Simulation summary

compound & symmetry & case & theory & remark & result \\
\hline
Ir(111), with a quarter layer of O in fcc hollows (2×2) & - & C atom (bonded to H, 2 C and Ir; C-C 1.43 to 1.51 Å, C-Ir 2.18 Å; one of 4 alike) of intact adsorbed (1,3-cyclohexadiene)(methylcyclopentadienyl)iridium, coverage 0.98 per nm² & PBEsol ΔSCF on r2SCAN+rVV10 geometries & its lab check passed, but had no case like this; partly dissociated, with a bond stretched by over 18%; a bond of the surface opens & binding energy of the C 1s photoemission line (zero at the Fermi level, calibrated using one measured line) 284.23 eV \\
the reaction Al(CH3)2ClF* + RuF4* → Ru(CH3)F4* + Al(CH3)ClF* on Al/Ru-terminated RuAl(110) & - & - & r2SCAN+rVV10//rev-vdW-DF2 & the same calculation in rev-vdW-DF2 missed its lab check; an adsorbate has partly split; the energy of spin polarization is rev-vdW-DF2's; only an estimate, as no saddle converged; the slab's lower magnetic state isn't used; further bonds break past the saddle & activation barrier from reactants adsorbed at infinite separation 1.07 eV \\
HZO (HfZrO$_4$) & Pc & complex formed by a silicon-on-hafnium substitution and a nitrogen-on-oxygen substitution, polar orthorhombic phase, Hf and Zr in alternate (001) planes, charge 0, spin 1/2, on the O site with 2 Hf and 1 Zr at a mean 2.11 Å, about C1 symmetry, nucleus: O with 1 Si at 1.98 Å, 2 Zr at 2.15 to 2.31 Å and 1 Hf at 2.18 Å, 2.64 Å from the atom with the most spin & HSE06 & this charge is never the stable one & site-projected net spin of p character (PAW sphere) 0.018 electrons \\
rutile tin dioxide & - & phosphorus-on-oxygen substitution, net spin 1 μB at charge +4 and 0 μB at charge +3 & DD-r2SCAN & it has rearranged away from the named sites; one charge is never the lowest (negative U); the same atoms are lower as another defect; an unsure charge correction; from an extrapolated curve; such values missed their lab check & E$_{rel}$ (q = +3, from the q = +4 geometry) 0.56 eV; Huang–Rhys factor S for relaxation in charge state +3 from the geometry of charge state +4 13 \\
Ta5N6 & P63/mcm & interstitial In & PBEsol on r2SCAN geometries & not checked against measurements; it pushes an atom of Ta off its site & heat of solution of In from bulk indium 4.77 eV \\
an O vacancy near the interface of amorphous HfO2 on amorphous InGaZnO4 & - & 5.6 Å into the amorphous HfO2 from interface 2, total charge +2, reaction: H in the O vacancy + H on a nearby anion → the vacancy + H2 & HSE06 & one path at one site in one model; the H2 is bound to the site; only one step of a longer route, starting from an intermediate; not checked against measurements & activation barrier in the forward direction 0.21 eV \\
a-InGaO (In:Ga = 1:2) & - & O atom (bonded to 1 In and 2 Ga; 3.48 Å from the defect) at an O vacancy (charge +2; the missing O was bonded to 2 In and 1 Ga; nearest metals Ga at 2.0 Å, In at 2.1 Å, In at 2.5 Å, In at 3.0 Å and In at 3.2 Å) & r²SCAN & such values missed their lab check; a learned potential made the glass & NQCC C_Q for ¹⁷O 6.22 MHz; η$_Q$ 0.27 \\
Si–Si acid hydrolysis of SiH(SiH$_3$)F-SiH$_3$ (silicon cluster model, aqueous, with H$_3$O⁺) & - & 3 further explicit waters, etchant at 1 mol/L, associative path & B3LYP-D4/C-PCM & this method missed its lab check; probably too high, as the hydronium must stay beside the bond & Gibbs free energy increase at 25 °C between the two points that define the ωB97M-V barrier 173.2 kJ/mol \\
gas-phase dissociative electron attachment e⁻ + NbCl5(NCMe) → NbCl4(NCMe) + Cl⁻ & - & NCMe: acetonitrile & ωB97M-V//ωB97X-D3(BJ) & not checked against measurements & thermochemical onset at 0 K -0.90 eV \\
aqueous oxidation of the Si-P bond of SiH2(OH)-PH2 (a cluster model of phosphorus-doped silicon) by H2O2 with F⁻ & - & 3 further explicit waters, etchant at 1 mol/L, its parts already together, multistep oxidation & ωB97M-V/SMD//B3LYP-D4 & this method missed its lab check; the change with temperature is unreliable & ΔG‡ at 80 °C (maximum rise in G from the reactants or any prior minimum) 90.9 kJ/mol; decadic logarithm of the Eyring–Polanyi rate per bond in s⁻¹ at 80 °C with the pre-formed etchant complex at 1 mol dm⁻³ -0.6 \\
(0001)-oriented wurtzite-phase ZnO, surface-hydroxylated to 5.6 bridging OH groups/nm² & - & surface Zn atom (bonded to 4 O, and to I of the adsorbate; 1.1 Å below the adsorbate-free surface's top heavy atom) beside the adsorbed product of the step O-H* + SnI4 → O-SnI3* + HI, coverage 0.92 per nm² & r2SCAN ΔSCF on r2SCAN+rVV10 geometries & its lab check passed, but had no case like this; the slab has an unscreened polarization field; the slab's own field lowers the top's lines by roughly 0.2 eV against the substrate's; the product may have lower forms & Zn 2p3/2 core-level shift with respect to the substrate line 0.41 eV; Zn 2p3/2 XPS shift due to initial-state effects, measured from the substrate's own peak 0.36 eV \\
rhodium (Rh) & Fm$\bar{3}$m & substitutional antimony atom & r²SCAN & - & net Bader charge of antimony 0.71 e; Sb magnetic moment 0 μ_B; d$_{min}$(Sb-Rh) 2.73 Å \\
cleavage of hydrogen from surface-bound H$_2$O, with OH and H both staying adsorbed, on Ni$_2$Al$_3$(10$\bar{1}$1) terminated by aluminum & - & - & optB88-vdW//rev-vdW-DF2 & not checked against measurements & ΔE$_r$ (each adsorbed species calculated separately) -1.66 eV \\
NiAl & Pm-3m & Ca on Ni's site & optB86b-vdW on r2SCAN geometries & not checked against measurements; may not be converged with the cell's size & solution energy of Ca relative to bulk Ca and bulk Ni 3.74 eV \\
isolated slab with 6 metal-atom layers built from bulk P42/nmc HfO$_2$ in the (101) orientation & - & indexed on a 3.6 × 3.6 × 5.2 Å cell, with 2 H2O taken up on each face, doped with 2 La for Hf and 1 O vacancy per 45 Å² cell, dopants in the second cation layer at the face with the lower vacuum level before doping & one-shot HSE06 on r2SCAN+rVV10 orbitals and geometries & not checked against measurements & ΔE$_{sol}$(La) (hex. La$_2$O$_3$ in, monoclinic HfO$_2$ out) -0.313 eV per La \\
a-InGaZnO (In:Ga:Zn = 4:1:1) & - & In atom (bonded to 6 O at 2.06 to 2.48 Å), defect-free, quenched sample 6 & r²SCAN & such values missed their lab check, which had only other elements; a learned potential made the glass; the sign means little, as η is near 1 & ¹¹⁵In quadrupolar coupling constant C_Q -210 MHz; η$_Q$ 0.96 \\